DFT results

Q: What does HSE06 give for the Hg$_{2}$SeTe (110) surface (I$\bar{4}$2d, no. 122) (film thickness 4.5 Å)?
A: The VBM depth below vacuum is 5.64 eV.

Task: estimate the HSE12 result for the (11-20) surface of Cs2AgAuTe2 (P-6m2) (7.1 Å film).
Answer: VBM depth below vacuum 4.78 eV

Q: What does LDA give for the InGa$_{3}$AsSb$_{3}$ (11$\bar{2}$0) surface (R3m, no. 160) (film thickness 6.5 Å)?
A: The VBM depth below vacuum is 4.88 eV.

Q: What does PBEsol give for the Li$_{4}$BaBi$_{2}$ (10$\bar{1}$0) surface (R$\bar{3}$m, no. 166) (film thickness 5.6 Å) (remark: doubtful: the cells may differ in a second way, such as a distortion that only some of them made, so their differences needn't come from the stated change)?
A: The VBM depth below vacuum is 3.14 eV.

Task: estimate the N12-SX result for a sheet of strontium dithionate (R3, no. 146) (N = 4 layers).
Answer: VBM depth below vacuum 9.08 eV

Task: estimate the HSEsol result for the MgNiO$_{3}$ (100) surface (Pnma, no. 62) (film thickness 7.7 Å) (remark: doubtful: this k-mesh is coarse for a metal).
Answer: VBM depth below vacuum 7.34 eV

Task: estimate the PBEsol+D3 result for the (11-20) surface of MgCdHg3S5 (R3m) (6.2 Å film).
Answer: VBM depth below vacuum 5.52 eV

Task: estimate the HSE06 result for a sheet of hafnium triselenide.
Answer: VBM depth below vacuum 5.83 eV

Q: What does LDA give for the (1 1 0) surface plane of Sr2AuN (P21/m) (film thickness 8.9 Å)?
A: The VBM depth below vacuum is 1.65 eV.

Task: estimate the HSE06 result for the (101) surface of CoIn2 (I4/mcm) (4.2 Å film).
Answer: VBM depth below vacuum 4.14 eV

Task: estimate the PBEsol result for the Ga$_{4}$NP$_{2}$As (010) surface (Cm, no. 8) (film thickness 3.7 Å).
Answer: VBM depth below vacuum 5.71 eV

Task: estimate the PBEsol result for the β-lead(IV) oxide (100) surface (film thickness 5.0 Å).
Answer: VBM depth below vacuum 7.75 eV

Task: estimate the r2SCAN result for the Sr$_{2}$Sn$_{3}$O$_{8}$ (110) surface (C2/m, no. 12) (film thickness 5.6 Å).
Answer: VBM depth below vacuum 5.53 eV

Q: What does PBEsol give for the Sr$_{2}$RuH$_{6}$ (110) surface (Fm$\bar{3}$m, no. 225) (film thickness 10.6 Å)?
A: The VBM depth below vacuum is 3.93 eV.

Q: What does rev-vdW-DF2 give for the IrPTe (010) surface (Pca2$_{1}$, no. 29) (film thickness 18.2 Å)?
A: The VBM depth below vacuum is 5.18 eV.

Task: estimate the HSE06 result for the (010) surface of InGaS2 (P21/m) (9.2 Å film).
Answer: VBM depth below vacuum 5.15 eV

Task: estimate the r2SCAN+D3(BJ) result for the (010) surface of CaZrO3 (Cmcm) (15.5 Å film).
Answer: VBM depth below vacuum 3.14 eV

Task: estimate the optB88-vdW result for the CsTl$_{2}$NbTe$_{4}$ (100) surface (I$\bar{4}$2m, no. 121) (film thickness 16.4 Å).
Answer: VBM depth below vacuum 5.25 eV

Task: estimate the PBEsol result for the LiBeAs (11$\bar{2}$0) surface (P6$_{3}$mc, no. 186) (film thickness 3.8 Å).
Answer: VBM depth below vacuum 3.90 eV

Task: estimate the r2SCAN result for a (11-20) film of ZnAlPS (thickness t ≈ 13 Å (ordered-cell indices)).
Answer: VBM depth below vacuum 6.05 eV

Task: estimate the HSE06 result for the mercuric sulfide (100) surface (Pmn2$_{1}$, no. 31) (film thickness 3.8 Å).
Answer: VBM depth below vacuum 5.80 eV
When HgS (phase not stated) is measured, the ionisation energy is 5.9 eV (photoelectric threshold).

Task: estimate the PBEsol result for the Y$_{2}$SSe$_{2}$ (010) surface (Immm, no. 71) (film thickness 5.6 Å).
Answer: VBM depth below vacuum 5.61 eV

Task: estimate the LDA result for the magnesium dicarbide (110) surface (P4$_{2}$/mnm, no. 136) (film thickness 11.1 Å).
Answer: VBM depth below vacuum 6.55 eV

Task: estimate the r2SCAN result for the (100) surface of Na2UO4 (Pbam) (5.7 Å film).
Answer: VBM depth below vacuum 5.73 eV

Task: estimate the r2SCAN result for the Sn$_{4}$SeTe$_{3}$ (110) surface (P2/c, no. 13) (film thickness 11.1 Å).
Answer: VBM depth below vacuum 4.16 eV

Task: estimate the PBEsol result for the lithium borocarbide (11$\bar{2}$0) surface (P6$_{3}$/mmc, no. 194) (film thickness 4.1 Å).
Answer: VBM depth below vacuum 4.05 eV

Q: What does HSE06 give for the Rb$_{4}$BeP$_{2}$ (11$\bar{2}$0) surface (R$\bar{3}$m, no. 166) (film thickness 14.4 Å)?
A: The VBM depth below vacuum is 2.71 eV.

Q: What does vdW-DF-cx give for the TlInF$_{3}$ (110) surface (C2/m, no. 12) (film thickness 12.5 Å)?
A: The VBM depth below vacuum is 5.82 eV.

Task: estimate the PBEsol result for the RaCd$_{2}$P$_{2}$ (101) surface (I4/mmm, no. 139) (film thickness 12.2 Å).
Answer: VBM depth below vacuum 4.53 eV

Task: estimate the N12-SX result for a sheet of PtNiS$_{4}$ (P2/m, no. 10) (1 ML) (remark: doubtful: this k-mesh is coarse for a metal).
Answer: VBM depth below vacuum 6.62 eV

Q: What does HISS give for the BaCu$_{2}$Sb$_{2}$Se$_{6}$ (010) surface (P$\bar{1}$, no. 2) (film thickness 20.4 Å)?
A: The VBM depth below vacuum is 6.15 eV.

Q: What does WC give for the (11-20) surface plane of KAuCl2 (P63/mmc) (film thickness 7.4 Å)?
A: The VBM depth below vacuum is 5.54 eV.